First-principles data

## AuIrTe₂ (R3̄m)
HSE06 hybrid DFT results
calculated smallest direct gap: 1.94 eV
bandgap calculated with spin–orbit coupling (SOC): 0.34 eV
calculated smallest direct gap including spin–orbit coupling (SOC): 1.76 eV

## NaCeTi₂O₆ (Pmn2₁)
HSE06 hybrid DFT results
calculated smallest direct gap: 1.93 eV

## LiZrNiAl (F-43m)
HSE06 hybrid DFT results
calculated smallest direct gap: 1.31 eV
bandgap calculated with spin–orbit coupling (SOC): 1.05 eV

## Na₂Ba₂UO₂S₄ (P1̄)
HSE06 hybrid DFT results
calculated smallest direct gap: 2.63 eV
bandgap calculated with spin–orbit coupling (SOC): 2.39 eV
calculated smallest direct gap including spin–orbit coupling (SOC): 2.39 eV